Q: What does HSE06 give for VAl2Br8 in C2/c, #15?
A: The theoretical minimum direct band gap is 4.34 eV.

Q: What does r2SCAN give for Zr2Zn16In in R3m?
A: The real part of the dielectric function at 633 nm is 7.6 and the ε″(633 nm) is 31.

Q: What does r2SCAN give for Ti2NbAuN in P4/mmm?
A: The small-sphere absorption in water over the 400–700 nm range is 15 μm²/μm³ and the small-sphere absorption in water over the 700–1350 nm range is 4.2 μm²/μm³.

Q: What does r²SCAN+rVV10 give for C12H16N3O2 in C2/c, #15?
A: The net magnetization is 0.03 μ_B/atom.

Task: estimate the r2SCAN result for LaGa in Pm-3m.
Answer: theoretical VBM–CBM gap 0.00 eV

Task: estimate the r2SCAN result for PtRu2La5 in I4/mcm, #140.
Answer: ħω_p 2.50 eV, rms electron group velocity at EF 3.05 ×10⁵ m/s, λ × ρ0 26.2 ×10⁻¹⁶ Ω m², lowest plasma frequency ωp 2.31 eV, max. plasma freq. 2.84 eV and resistivity × MFP along the best axis 21.2 ×10⁻¹⁶ Ω m²

Q: What does r2SCAN give for Sc8C3OS4 in R-3m, #166?
A: The ε2^inter(3 eV) is 6.4 and the ε2^inter(5 eV) is 7.1.

Task: estimate the r2SCAN result for CdCs2F4 in I4/mmm, #139.
Answer: average volume of cesium atoms by Bader partitioning 34.9 Å^3, average volume of cadmium atoms by Bader partitioning 13.8 Å^3 and average volume of fluorine atoms by Bader partitioning 15.8 Å^3

Task: estimate the r2SCAN result for GaIn9Mg2 in P4/mmm, #123.
Answer: reflectivity (450 nm) 91 %, reflectivity (550 nm) 91 %, reflectivity (633 nm) 91 % and reflectivity (650 nm) 91 %

Q: What does r²SCAN+rVV10 give for SbAs in R-3m, #166?
A: The 5s-projected electron count per Sb site in the occupied bands is 1.8, the DOS-weighted average of E − EF over occupied Sb 5s states is -9.60 eV, the 5p-projected electron count per Sb site in the occupied bands is 3.0, the DOS-weighted average of E − EF over occupied Sb 5p states is -3.94 eV, the 4s-projected electron count per As site in the occupied bands is 1.8 and the DOS-weighted average of E − EF over occupied As 4s states is -11.13 eV.

Q: What does r²SCAN+rVV10 give for MnCaSb2 in P4/nmm, #129?
A: The largest spin magnetic moment in an atom-centered sphere is 4.08 Bohr magnetons.

Task: estimate the r2SCAN result for Al3Cu2NiHf2Sc in Amm2, #38.
Answer: NN Cu–Al separation 2.48 Å, NN Ni–Al separation 2.52 Å, NN Hf–Ni separation 2.65 Å and NN Sc–Ni separation 2.69 Å